We ran DFT-r2SCAN on H at an interstitial site in amorphous In-Hf oxide (In:Hf = 5:1 at. ratio) (charge +1, hydroxyl O bonded to In at 2.10, 2.24 and 2.36 Å, next O at 1.52 Å from H) (remark: a learned potential made the glass; this method's wavenumbers just missed their lab check) and found that its calculated harmonic O-H stretch frequency is 2695 cm-1, its O–H bond distance is 1.014 Å and its Bader charge of H is 0.60 e.

When H at an interstitial site in amorphous In-Sc oxide (In:Sc = 5:1 at. ratio) (charge -1, hydroxyl O bonded to In at 2.20, 2.23 and 2.49 Å, next O at 1.54 Å from H) is calculated with DFT-r2SCAN (remark: a learned potential made the glass; this method's wavenumbers just missed their lab check), the calculated harmonic O-H stretch frequency is 2599 cm-1, the O–H bond distance is 1.022 Å and the Bader charge of H is 0.62 e.

We ran DFT-r2SCAN on interstitial H in amorphous SnO2 (charge +1, as a hydroxyl whose O is bonded to Sn at 2.01 Å, Sn at 2.09 Å, with the next O 1.82 Å from H) (remark: a learned potential made the glass; this method's wavenumbers just missed their lab check) and found that its calculated harmonic O-H stretch frequency is 3218 cm-1, its O–H bond distance is 0.992 Å and its Bader charge of H is 0.63 e.

When interstitial H in amorphous In-Hf-Zn oxide (In:Hf:Zn = 3:1:2) (charge -1, as a hydroxyl whose O is bonded to Zn at 2.09 Å, In at 2.16 Å, In at 2.19 Å, with the next O 1.58 Å from H) is calculated with DFT-r2SCAN (remark: a learned potential made the glass; this method's wavenumbers just missed their lab check), the calculated harmonic O-H stretch frequency is 2986 cm-1, the O–H bond distance is 0.998 Å and the Bader charge of H is 0.62 e.

We ran DFT-r2SCAN on interstitial H in amorphous In-Ga-Mg-O with an In:Ga:Mg atomic ratio of 1:1:1 (Q = +1, μ<sub>3</sub>-hydroxo, r(Ga–O) = 1.97, 2.34 Å, r(Mg–O) = 2.29 Å, shortest r(H···O′) = 2.24 Å) (remark: a learned potential made the glass; this method's wavenumbers just missed their lab check) and found that its calculated harmonic O-H stretch frequency is 3620 cm-1, its O–H bond distance is 0.974 Å and its Bader charge of H is 0.59 e.

When interstitial H in amorphous Sn-Zn oxide (Sn:Zn = 1:1) (charge +1, as a hydroxyl whose O is bonded to Zn at 1.96 Å, Zn at 2.07 Å, Sn at 2.26 Å, with the next O 2.08 Å from H) is calculated with DFT-r2SCAN (remark: a learned potential made the glass; this method's wavenumbers just missed their lab check), the calculated harmonic O-H stretch frequency is 3588 cm-1, the O–H bond distance is 0.975 Å and the Bader charge of H is 0.61 e.

We ran DFT-r2SCAN on H at an interstitial site in amorphous In-W oxide (In:W = 14:1 at. ratio) (charge state q = -1, hydroxyl with r(O–In) = 2.12, 2.26 Å and r(H···O) = 1.89 Å to the next O) (remark: a learned potential made the glass; this method's wavenumbers just missed their lab check) and found that its calculated harmonic O-H stretch frequency is 3588 cm-1, its O–H bond distance is 0.973 Å and its Bader charge of H is 0.58 e.

When interstitial H in amorphous In-La oxide (In:La = 5:1) (charge -1, as a hydroxyl whose O is bonded to In at 2.14 Å, La at 2.51 Å, La at 2.83 Å, with the next O 1.83 Å from H) is calculated with DFT-r2SCAN (remark: a learned potential made the glass; this method's wavenumbers just missed their lab check), the calculated harmonic O-H stretch frequency is 3420 cm-1, the O–H bond distance is 0.978 Å and the Bader charge of H is 0.58 e.

We ran DFT-r2SCAN on interstitial H in amorphous In-Si oxide (In:Si = 5:1) (charge +1, as a hydroxyl whose O is bonded to Si at 1.65 Å, In at 2.16 Å, with the next O 1.41 Å from H) (remark: a learned potential made the glass; this method's wavenumbers just missed their lab check) and found that its calculated harmonic O-H stretch frequency is 2093 cm-1, its O–H bond distance is 1.054 Å and its Bader charge of H is 0.64 e.

We ran DFT-r2SCAN on interstitial H in amorphous In-Mg oxide (In:Mg = 5:1) (charge +1, as a hydroxyl whose O is bonded to Mg at 1.99 Å, In at 2.22 Å, Mg at 2.24 Å, with the next O 2.24 Å from H) (remark: a learned potential made the glass; this method's wavenumbers just missed their lab check) and found that its calculated harmonic O-H stretch frequency is 3581 cm-1, its O–H bond distance is 0.976 Å and its Bader charge of H is 0.59 e.